Calculated properties

We ran DFT (r2SCAN) on intermetallic VRh2Zn in Fm-3m and found that its magnetic ordering (Curie) temperature is 131 K, its TMF is 139 K, its Weiss temperature is 139 K and its magnon bandwidth W is 56 meV.

We ran DFT (r2SCAN) on half-Heusler VCoSb and found that its lowest bulk plasmon energy is 17.48 eV.

When MgGa2Te4 (magnesium gallium telluride) in I-42m is calculated with r2SCAN+rVV10 and r2SCAN, the hole effective mass including the polaron correction is 0.58 m0.

We ran DFT (r2SCAN) on PtCu14Zn in Amm2 and found that its principal component of the electric field gradient at the platinum site is -4.87 ×10²¹ V/m² and its EFG asymmetry parameter η at the Pt site is 0.67.

We ran r2SCAN with HSE06 band edges on zirconium-site niobium (NbZr) in Hf7ZrO16 (hafnium zirconium oxide) in P-1 (in the growth that favours it most) and found that its formation energy with the Fermi level at midgap is -0.59 eV.

We ran r2SCAN + spin-orbit coupling on intermetallic Hf3Fe2Co7 in R-3m and found that its MCA constant is 0.82 MJ/m³, its E_MAE is 0.091 meV per magnetic atom, its magnetocrystalline anisotropy field μ₀H_A is 2.1 T, its κ (magnetic hardness) is 1.05 and its theoretical limit of the magnetic energy product (BH)_max is 186 kJ/m³.

We ran r2SCAN + spin-orbit coupling on MnNiP (manganese nickel phosphide) in P-62m and found that its MCA constant is 0.36 MJ/m³ and its E_MAE is 0.079 meV per magnetic atom.

When Ag3Hf2F14 (silver hafnium fluoride) in P-1 is calculated with DFT (r2SCAN), the mean Bader effective charge QB of Ag is 1.34 e, the mean Bader effective charge QB of Hf is 2.93 e and the mean Bader effective charge QB of F is -0.71 e.

We ran r2SCAN with HSE06 band edges on fluorine-site oxygen (OF) in SrZnAsF in P4/nmm (in the growth that favours it most) and found that its formation energy with the Fermi level at midgap is -0.13 eV.

When intermetallic ScZr3Ti2 in P-62m is calculated with r2SCAN + spin-orbit coupling, the orbital moment per Ti atom (M ∥ a) is -0.020 Bohr magnetons.

We ran r2SCAN with HSE06 band edges on vanadium-site niobium (Nb_V) in V2O5 (vanadium oxide) in Cc (site 4a at 0.2 0.27 0.71, in the growth that favours it most) and found that its formation energy with the Fermi level at midgap is 0.46 eV.

When PtRh2Te2 (platinum rhodium telluride) in Ibam is calculated with DFT (r2SCAN), the principal component of the electric field gradient at the platinum site is -22.3 ×10²¹ V/m² and the EFG asymmetry parameter η at the Pt site is 0.40.

We ran DFT (r2SCAN) on intermetallic Sc3Ir2In3 in P-62m and found that its principal component of the electric field gradient at the iridium site is 17.1 ×10²¹ V/m² and its EFG asymmetry parameter η at the Ir site is 0.00.

We ran r2SCAN + spin-orbit coupling on hole carriers in margarite-2M1 (CaAl4Si2O10(OH)2) (remark: The holes are so heavy that they may hop rather than move in bands, which the calculation assumes) and found that its S at carrier concentration 1e+18 cm⁻³ and T = 900 K is 837 uV/K, its S at carrier concentration 1e+19 cm⁻³ and T = 900 K is 638 uV/K, its S at carrier concentration 1e+20 cm⁻³ and T = 900 K is 440 uV/K and its S at carrier concentration 1e+21 cm⁻³ and T = 900 K is 239 uV/K.

When CsGdS4 in P4/nbm is calculated with r2SCAN + spin-orbit coupling, the Gd orbital moment for magnetization along the c axis is 0.015 Bohr magnetons and the orbital moment per Gd atom (M ∥ a) is 0.018 Bohr magnetons.

We ran HSE06 + spin-orbit coupling on holes in Ca4LuO(BO3)3 in Cm and found that its S at carrier concentration 1e+18 cm⁻³ and T = 300 K is 703 uV/K, its S at carrier concentration 1e+19 cm⁻³ and T = 300 K is 505 uV/K, its S at carrier concentration 1e+20 cm⁻³ and T = 300 K is 309 uV/K and its S at carrier concentration 1e+21 cm⁻³ and T = 300 K is 127 uV/K.

When Sr5Si2Sb in I4/mcm is calculated with DFT (r2SCAN), the energy above hull (E_hull) is 0.0 meV per atom, the cohesive energy Ec is 3.37 eV per atom and the formation energy with SOC is -0.759 eV per atom.

When CdIrTeO6 in P-31c is calculated with r2SCAN shifted to the HSE06 gap, the direct contribution to the absorption coefficient at 589 nm is 22 per μm.

We ran DFT (r2SCAN) on LaVOSe2 in C2/m and found that its avg. Bader vol. (La) is 19.4 Å³, its avg. Bader vol. (V) is 10.3 Å³, its avg. Bader vol. (O) is 12.8 Å³ and its avg. Bader vol. (Se) is 27.3 Å³.

When intermetallic Ba2MgIr in R3m is calculated with r2SCAN+rVV10, the volume is 38.2 Å3/atom.

We ran DFT (r2SCAN) on CsNaBiF6 (cesium sodium bismuth fluoride) in P-31c and found that its net magnetic moment μ is 0.00 Bohr magnetons per atom.

We ran HSE06 + spin-orbit coupling on conduction electrons in Ga2TeS2 in I41md and found that its maximum power factor per unit relaxation time (PF/τ) for Seebeck magnitudes ≥ 100 μV/K at 300 K is 13 ×10¹⁰ W/(m K² s).

When MgP2 in Cmce is calculated with HSE06 + spin-orbit coupling, the Seebeck coefficient Sa of the undoped material at 600 K is -508 uV/K, the undoped b-axis Seebeck coefficient at 600 K is -488 uV/K and the thermoelectric power of the undoped crystal parallel to the c axis at 600 K is -715 uV/K.

When CaRhIrO6 (calcium rhodium iridium oxide) in P-31c is calculated with DFT (r2SCAN), the principal component of the electric field gradient at the iridium site is 8.53 ×10²¹ V/m², the EFG asymmetry parameter η at the Ir site is 0.20, the Ir quadrupolar coupling magnitude is 168 MHz and the maximum iridium nuclear quadrupole resonance (NQR) frequency is 84.8 MHz.